Simulation summary

Crystal; Symmetry; Functional; Lattice constant a [Å]; Lattice constant b [Å]; Lattice constant c [Å]
AgInSTe; I2₁2₁2₁, no. 24; r²SCAN; 6.087; 6.328; 12.02